First-principles data

| Crystal | Theory | Electronic permittivity | Refractive index | Birefringence | Reflectance below the gap | Electronic polarisability [Å³ per formula unit] |
|---|---|---|---|---|---|---|
| defect zinc-blende Si₃P₄ | HSE | 10.7 | 3.28 | 0.000 | 0.283 | 24.0 |